Computed values

With one-shot HSE06 on r²SCAN+rVV10 orbitals and geometries, we obtain for a free-standing (001) slab of polar orthorhombic (Pca21) HfO2 with 6 cation layers (polar direction [001], 1×2 periodicity, 2 each of OH⁻/H⁺ adsorbed on the positive/negative surface, 2 Hf-site Al and 1 V_O, all per 52 Å² cell, dopants in the film's center) (remark: not checked against measurements; the doped film is only metastable) an energy to dissolve Al from α-alumina, with the displaced host cations forming monoclinic HfO2 of 0.844 eV per Al.